Crystal, Symmetry, Case, Method, Remark, Isotropic component of the boron-11 hyperfine interaction [MHz], ¹¹B anisotropic hyperfine constant b (A∥ = a + 2b) [MHz]
h-BN, P63/mmc, "O on N's site next to Si on B's site, at the measured lattice, charge -1, spin 1/2, about C1 symmetry, nucleus: B with 3 N at 1.42 to 1.46 Å, 2.58 Å from the atom with the most spin", r2SCAN on HSE06 geometries, this charge is never the stable one; in a test radical the isotropic part was over 25% off the all-electron value, 7.26, 0.72